First-principles data

B2 TaW | TM | DOS near EF (about ±0.4 eV) 0.759 states/eV per atom
Co2 Cr1 Ru1 (#119) | DFT (PBEsol) | DOS near EF (about ±0.4 eV) 1.379 states/eV per atom
Al3 Ta2 (#12) | DFT (PBEsol) | DOS near EF (about ±0.4 eV) 0.439 states/eV per atom
Ce1 Cl1 Se1 (#129) | PBEsol+SOC (remark: doubtful: differences from other cells or methods may come from unequal k-meshes, smearings or other settings) | DOS near EF (about ±0.4 eV) 2.368 states/eV per atom | maximum local spin moment 0.853 μB | magnitude of the largest atomic orbital magnetic moment 0.974 μB
Al3 Co1 Ni2 Pt1 Ru1 (#160), 2 + 2 superlattice | DFT (PBEsol) | DOS near EF (about ±0.4 eV) 0.843 states/eV per atom | spin polarization near EF -39.16 % | maximum local spin moment 1.560 μB
ordered Mo0.5W0.5N (#187), 4 + 4 superlattice | MGGAC | DOS near EF (about ±0.4 eV) 0.565 states/eV per atom
In2SeS (P4/mmm), 1 + 1 superlattice | r2SCAN+D3(BJ) | DOS near EF (about ±0.4 eV) 0.412 states/eV per atom
As2 Ni1 Pt1 Yb1 (#67), 1 + 1 superlattice | HSEsol (remark: doubtful) | DOS near EF (about ±0.4 eV) 0.329 states/eV per atom
Sc3SiS2 (Immm) | DFT (PBEsol) | DOS near EF (about ±0.4 eV) 0.327 states/eV per atom
Cu3 Ni3 Sn2 (#187), 1 + 1 superlattice | SCAN+rVV10 | DOS near EF (about ±0.4 eV) 0.514 states/eV per atom
Au1 Sr2 (#225) | WC | DOS near EF (about ±0.4 eV) 0.945 states/eV per atom
Au2 In3 (#164) | hybrid DFT (HSE06) | DOS near EF (about ±0.4 eV) 0.312 states/eV per atom